anti-ThCr2Si2-type La2BiO2 (geometry optimized at the r²SCAN level) was studied in HSE06, where its average Fermi velocity equals 11.4 ×10⁵ m/s. CH3CHC* → CH2CHC* + H* on Al3Ta(110) was studied in non-spin-polarized r²SCAN+rVV10//rev-vdW-DF2 (remark: the same calculation in rev-vdW-DF2 missed its lab check; these minima needn't be the lowest), where its forward activation energy from the local minimum immediately preceding the transition state equals 1.446 eV and its reverse activation barrier from the local minimum immediately after the transition state equals 0.285 eV.